Compound, Symmetry, System, Method, Remark, Result
K2PdCl6, Fm-3m, "Se substituting for Cl, 1 in 24", DFT (PBE), -, avg. dopant–NN distance 2.501 Å; ΔV_atom/V_atom -0.540 %
pyrochroite H2MnO2, -, "two-dimensional crystal, 1-layer", LDA+U, not the ground state, magnetization M 1.00 μB/atom
calcium bromide (CaBr2), -, "neutral Br vacancy (V_Br) in a sheet, 36 atoms per supercell", PBE+D3(BJ), -, net spin magnetization integrated over the cell 1 μB; largest local spin magnetic moment μ_spin 0.338 μB
Ir-Rh-Al compound IrRhAl2, P4/mmm, "(110) surface, d_slab = 4.2 Å", optB88-vdW, -, work function 5.23 eV